HSE06-D3(BJ)//r2SCAN+rVV10 with a ωB97M-V cluster correction gives the etch step (*O)2SiF2 + HF(g) → (*O)SiF3 + *OH (HF breaking the Si-O back bond; once the site has reacted with 1 HF) on α-quartz SiO2(10-10) with 7.6 vicinal silanols per nm² (1.31 nm² cell) (remark: r2SCAN+rVV10 missed its lab check on barriers) a reaction barrier measured from the adsorbed initial state of 1.67 eV, a TS energy relative to isolated reactants of 0.96 eV and a backward barrier of 1.23 eV.
ωB97X-D3(BJ) predicts that the transition state of the gas-phase ligand exchange Pt(MeCp)(CH3)3 + Al(C2H5)3 → Pt(C2H5)(MeCp)(CH3)2 + Al(C2H5)2(CH3) (singlet path, step 1 of 2) has an imaginary frequency magnitude of 100 1/cm, a r_Pt–Al (extra reactant–reactant bond) of 2.98 Å, a Pt–Al Mayer BO (additional inter-reactant bond) of 0.13 and a Hirshfeld charge of the first reactant fragment of 0.22 e.
BEEF-vdW + harmonic transition-state theory on rescaled rev-vdW-DF2 geometries and vibrations gives inward diffusive transport of C at the mixed Ni–Si termination of NiSi(010) (b<a<c axes, C at 1.7 atoms per nm², from the minimum-energy site in the 0–2.15 Å depth range to the minimum-energy site in the 2.15–4.3 Å depth range) (remark: not checked against measurements; a host atom moved far off its site; the saddle leads to a state with a displaced host atom) a common logarithm of the first-order rate constant (s⁻¹) at 200 °C of -4.4, a common logarithm of the first-order rate constant (s⁻¹) at 300 °C of -1.4 and a common logarithm of the first-order rate constant (s⁻¹) at 400 °C of 0.7.
transition-state theory with Eckart tunneling on ωB97M-V//ωB97X-D3(BJ) gives the gas-phase ligand exchange Nb(N(CH3)2)5 + Si2H6 → NbH(N(CH3)2)4 + CH3N(CH3)SiH2SiH3 (remark: not checked against measurements) a decadic logarithm of the reaction rate constant in cm³ per molecule per second at 100 °C in the high-pressure limit of -23.0, a decadic logarithm of the reaction rate constant in cm³ per molecule per second at 200 °C in the high-pressure limit of -21.6, a decadic logarithm of the reaction rate constant in cm³ per molecule per second at 300 °C in the high-pressure limit of -20.7 and a decadic logarithm of the reaction rate constant in cm³ per molecule per second at 400 °C in the high-pressure limit of -20.0.